Ti4AlC3 [P63/mmc], interstitial Se by r2SCAN => change in cell volume induced by one extra selenium atom 8.4 Å³, change in total cell magnetisation on addition of one selenium atom 0.00 μ_B
scheelite-type yttrium orthovanadate [I4_1/a], interstitial Se (Se_i) by r2SCAN => change in cell volume induced by one extra selenium atom 25.4 Å³, change in total cell magnetisation on addition of one selenium atom 2 μ_B
YTaPt6 [P4/mmm], interstitial Se by r2SCAN => change in cell volume induced by one extra selenium atom 31.6 Å³, change in total cell magnetisation on addition of one selenium atom 0.00 μ_B
Zr2MgN3 [Pnma], interstitial Se (Se_i) by r2SCAN (remark: with one N atom pushed out of its site) => change in cell volume induced by one extra selenium atom 24.5 Å³
Ni5Si2 [Cccm], interstitial Se (Se_i) by r2SCAN (remark: with one Si atom pushed out of its site) => change in cell volume induced by one extra selenium atom 18.3 Å³
Co2FeB [Pnma], interstitial Se (Se_i) by r2SCAN (remark: with one B atom pushed out of its site) => change in cell volume induced by one extra selenium atom 18.7 Å³
Cu4CaP2 [P4_2/mnm], interstitial Se (Se_i) by r2SCAN => change in cell volume induced by one extra selenium atom 40.7 Å³, change in total cell magnetisation on addition of one selenium atom 0.00 μ_B
Hf4AlN3 [P6_3/mmc], interstitial Se (Se_i) by r2SCAN => change in cell volume induced by one extra selenium atom 10.1 Å³, change in total cell magnetisation on addition of one selenium atom 0.00 μ_B